Calculated properties

According to r2SCAN+rVV10, the monoclinic BaP2(10-2) surface (space group P2_1/c, No. 14) has an E_surf of 0.74 J/m².
At the PBEsol level, the hexagonal Be2Co3Lu(21-31) surface (space group P6/mmm, No. 191) shows an E_surf of 2.60 J/m².
According to r2SCAN+rVV10, the tetragonal Ga2Te5(110) surface (space group I4/m, No. 87) has an E_surf of 0.33 J/m².
According to r²SCAN, the bct Sn(101) surface (space group I4/mmm, No. 139) has an E_surf of 0.33 J/m². Experimentally, Sn (I41/amd) has a mean surface energy of 0.685 J/m² (at the melting point).
According to r²SCAN, the orthorhombic KN5(310) surface (space group Cmcm, No. 63) has an E_surf of 0.01 J/m².
At the r2SCAN+rVV10 level, the (11-20) surface of AgSn2Se3 (space group P-3m1) shows an E_surf of 0.46 J/m².
According to r²SCAN, the rhombohedral CrIn3F6(3-2-12) surface (space group R-3, No. 148) has an E_surf of 0.19 J/m².
According to r2SCAN+rVV10, the tetragonal ordered Mg0.2Cd0.8Se(310) surface (space group I-4, No. 82) has an E_surf of 0.63 J/m².
At the r2SCAN+rVV10 level, the (101) surface of Cu3SbTe4 (space group I-42m) shows an E_surf of 0.47 J/m².
According to r²SCAN, the cubic Ra2Ge(331) surface (space group Fm-3m, No. 225) has an E_surf of 0.39 J/m².
At the r2SCAN+rVV10 level, the Co7Nb6 mu phase(10-14) surface shows an E_surf of 3.00 J/m².
At the PBEsol level, the orthorhombic MnZrSi2(101) surface (space group Immm, No. 71) shows an E_surf of 2.24 J/m².